First-principles data

r²SCAN+rVV10 shifted to the HSE06 gap gives C11H6ClN4O3Re [P-1] a RI (long-wavelength limit) of 2.05, a high-frequency relative permittivity of 4.22, a refractive index n (λ = 589 nm) of 2.32, an optical anisotropy Δn in the long-wavelength limit of 0.430, a Δn at 589 nm of 0.699 and an E_onset (direct absorption, α = 1/μm) of 2.25 eV.
r2SCAN gives IrTi2V2 [I4/mmm] an absolute value of eQV_zz/h at the vanadium nucleus of 4.07 MHz and a highest NQR transition frequency for V of 0.868 MHz.